- amorphous InGaZnO4 surface at a coverage of 6.9 OH per nm², Si atom (in a molecule with no bond to the surface; bonded to N and 3 C; one of 2 alike) of intact adsorbed SiMe3(NHSiMe3), adsorbed at an areal density of 0.86/nm²: r2SCAN ΔSCF on r2SCAN+rVV10 geometries (remark: not checked against measurements; one small patch, and a learned potential made the glass; the surface is metastable, as it has a lower form) core-level Si 2p3/2 binding-energy shift (relative to Si bonded to N and 3 C in gaseous SiMe3(NHSiMe3)) -0.44 eV, initial-state part of the Si 2p3/2 shift (relative to Si bonded to N and 3 C in gaseous SiMe3(NHSiMe3)) 0.46 eV, final-state (screening) part of the Si 2p3/2 shift (relative to Si bonded to N and 3 C in gaseous SiMe3(NHSiMe3)) -0.90 eV
- (101) surface of α-cristobalite SiO2 with a single-silanol density of 4.9 nm⁻², Si atom (in C4H11NSi; bonded to N and 2 C, and to O of the surface) of the adsorbed product of the step O-SiMe2(NMe2)* + H → O-SiMe2(NMeCH2)* + H2 (earlier: SiMe2(NMe2)2 binds at O-H and loses NMe2 as HNMe2), adsorbed at an areal density of 0.61/nm²: HSE06 ΔSCF on r2SCAN+rVV10 geometries (remark: not checked against measurements; the product may have lower forms) ΔE_b(Si 2p3/2) vs. gas-phase (CH3)2Si[N(CH3)2]2 (Si bonded to 2 N and 2 C) 1.10 eV
- hydroxylated m-HfO2(-111) with terminal and bridging OH coverages of 2.3 and 2.3 nm⁻², Si atom (bonded to N and 3 C) of intact adsorbed trimethyl(pyrrolidino)silane, adsorbed at an areal density of 0.76/nm²: HSE06 ΔSCF on r2SCAN+rVV10 geometries (remark: not checked against measurements) core-level Si 2p3/2 binding-energy shift (relative to Si bonded to N and 3 C in gaseous SiMe3(NC4H8)) 0.23 eV
- (2×2)-O_hcp/Ru(0001) at θ_O = 0.25, Si atom (in C6H18N3Si; bonded to 3 N, and to O of the surface) of reacted SiH(NMe2)3 (split into C6H18N3Si (on O) and H (on Ru)), adsorbed at an areal density of 0.99/nm²: r2SCAN ΔSCF on r2SCAN+rVV10 geometries (remark: not checked against measurements; other products may be lower) core-level Si 2p3/2 binding-energy shift (relative to Si bonded to H and 3 N in gaseous SiH(NMe2)3, after adding the adsorbate-free surface's work function) 0.77 eV, initial-state part of the Si 2p3/2 shift (relative to Si bonded to H and 3 N in gaseous SiH(NMe2)3, after adding the adsorbate-free surface's work function) 2.54 eV, final-state (screening) part of the Si 2p3/2 shift (relative to Si bonded to H and 3 N in gaseous SiH(NMe2)3, after adding the adsorbate-free surface's work function) -1.77 eV
- bare α-Al2O3 (0001) substrate, Si atom (bonded to H and 3 N) of intact adsorbed SiH(NMe2)3, adsorbed at an areal density of 0.73/nm²: r2SCAN ΔSCF on r2SCAN+rVV10 geometries (remark: not checked against measurements) core-level Si 2p3/2 binding-energy shift (relative to Si bonded to H and 3 N in gaseous SiH(NMe2)3) 1.81 eV, initial-state part of the Si 2p3/2 shift (relative to Si bonded to H and 3 N in gaseous SiH(NMe2)3) 2.75 eV, final-state (screening) part of the Si 2p3/2 shift (relative to Si bonded to H and 3 N in gaseous SiH(NMe2)3) -0.94 eV
- pristine NiAl (110) facet, Si atom (bonded to H and 3 N) of intact adsorbed SiH(NMe2)3, adsorbed at an areal density of 1.08/nm²: RPBE ΔSCF on r2SCAN+rVV10 geometries (remark: not checked against measurements; at best metastable, as a reacted form is lower; the hole is probably overscreened in this small cell) core-level Si 2p3/2 binding-energy shift (relative to Si bonded to H and 3 N in gaseous SiH(NMe2)3, after adding the adsorbate-free surface's work function) 0.70 eV
- bare (100)-oriented silicon surface with asymmetric dimers in a primitive (2×2) pattern, Si atom (bonded to 3 H and N) of intact adsorbed SiH3(NEt2), adsorbed at an areal density of 0.85/nm²: HSE06 ΔSCF on r2SCAN+rVV10 geometries (remark: not checked against measurements; at best metastable, as a reacted form is lower) core-level Si 2p3/2 binding-energy shift (relative to Si bonded to 3 H and N in gaseous SiH3(NEt2)) -0.29 eV
- pristine monoclinic ZrO2(-111), Si atom (bonded to N and 3 C) of intact adsorbed SiMe3(NMe2), adsorbed at an areal density of 0.75/nm²: HSE06 ΔSCF on r2SCAN+rVV10 geometries (remark: not checked against measurements) Si 2p3/2 core-level shift relative to Si bonded to N and 3 C in gas-phase SiMe3(NMe2) 0.27 eV